Calculated properties

crystal  symmetry  case  theory  remark  surface energy [J/m2]
Tl2HgGeTe4  I-42m  (100) surface, 12.5 Å film  N12  doubtful: it includes the strain energy of another functional's geometry  0.09
IrPt3Sb8(0001) slab  R-3  3.7 Å film  GGA-PBEsol  -  0.74
Mg3Ru2Y4(110) slab  P2/m  13.6 Å film  AM05  doubtful: it includes the strain energy of another functional's geometry  1.33
CoNi2Sr(11-20) slab  R-3m  6.0 Å film  GGA-PBEsol  -  1.53
Al5CoCu3(100) slab  I-4m2  8.0 Å film  PET-OMat-S (machine-learned potential)  -  0.57
Mg2ScSn3(100) slab  Cmmm  6.7 Å film  MACE-MPA-0 (machine-learned potential)  -  0.64
AlPt2Ti(110) slab  P4/mmm  6.0 Å film  PET-OMat-S (machine-learned potential)  -  1.67
Cs2F5MoO(100) slab  I4mm  9.7 Å film  r2SCAN meta-GGA  -  0.15
Y5ScN6  C2/m  (010) surface, 5.1 Å film  GGA-PBEsol  -  2.62
GeNSc3(101) slab  P4/mbm  7.1 Å film  r2SCAN meta-GGA  -  1.56
Hf4GeC2P  P-6m2  (11-20) surface, 6.6 Å film  PET-OMat-S (machine-learned potential)  -  2.12
Ca4Mg  P-421c  (110) surface, 14.9 Å film  PET-OMat-S (machine-learned potential)  -  0.36